Computed values

Task: estimate the HSEsol result for the (001) surface of HfTiO4 (space group P2/c) (7.6 Å film).
Answer: electron affinity 3.30 eV

Task: estimate the rev-vdW-DF2 result for t-HfO₂(100) surface (21.6 Å film) (remark: doubtful: it includes the strain energy of another functional's geometry).
Answer: surface energy 1.42 J/m2

Q: What does WC give for the (110) surface of AgPb (space group Pm-3m) (12.9 Å film)?
A: The density of states within about 0.2 eV of the Fermi level is 0.407 states/eV per atom.

Task: estimate the PBEsol result for RuYMg (space group Cmcm, no. 63).
Answer: formation energy -0.08 eV/atom